1. V5Pd(100) surface (C2/m), 4.4 Å film: GGA-PBEsol surface energy σ 3.26 J/m2
2. Ti4BiN2S(11-20) surface (P-6m2), 4.8 Å film: GGA-PBEsol surface energy σ 1.61 J/m2
3. M'-lutetium tantalate, molybdenum atom occupying a lutetium lattice site, 1 in 4: GGA-PBEsol total spin moment per cell 2.999 Bohr magnetons, largest single-site spin moment (m_max) 2.288 Bohr magnetons
4. La6RhZn2 (P-62m), neutral zinc interstitial, 27-atom cell, from the pure elements: r²SCAN formation energy -0.62 eV
5. monoclinic lutetium(III) oxide, phosphorus atom occupying an oxygen lattice site (site 2 of 5), 1 in 18: r²SCAN+D3(BJ) total spin moment per cell 1 Bohr magnetons, largest single-site spin moment (m_max) 0.361 Bohr magnetons
6. Ge5Si (P2/m), carbon atom occupying a silicon lattice site, 1 in 8: r²SCAN cell parameter a 6.838 angstrom, b-axis lattice constant 3.950 angstrom, cell parameter along the c axis 9.685 angstrom, doped-site bond distance d_avg, averaged over the 4 nearest neighbours 2.100 angstrom, ΔV_atom/V_atom -2.157 %
7. Ti7Rh(010) surface (Immm), 11.2 Å film: MACE-MPA-0 (machine-learned potential) surface energy σ 1.80 J/m2
8. CaCu9Cd2(100) surface (P4/mbm), 12.4 Å film: r²SCAN+SOC (remark: doubtful: it includes the strain energy of another functional's geometry) surface energy σ 1.41 J/m2
9. Cs2Tl3Br5 (C2/m), Pb substituting for Tl (6-fold site), 1 in 9: r²SCAN+rVV10 energy of substitution 1.39 eV
10. Zn3Sb2 (P-1), (100) surface, 16.9 Å film: WC calculated VBM–CBM gap 0.38 eV
11. NiGeO3 (R-3): r²SCAN conduction-band effective mass 1.65 mₑ
12. W2V2S5Te3 (Pm), neutral W vacancy (4-fold site), 24-atom cell: r²SCAN density of electronic states g(E) within roughly 0.4 eV on either side of the Fermi level 0.502 states/eV per atom